- rutile TiO2 [P42/mnm], Ru on Ti's site, charge +1, spin 3/2, about D2h symmetry, nucleus: Ti with 6 O at 1.90 to 2.00 Å, 3.01 Å from the atom with the most spin, mean of 2 alike: r2SCAN on HSE06 geometries (remark: hardly checked against measurements for such a metal; in a test radical the isotropic part was over 25% off the all-electron value) isotropic part of the ⁴⁷Ti hyperfine tensor -3.90 MHz, ⁴⁷Ti anisotropic hyperfine coupling b (A∥ = a + 2b) -0.46 MHz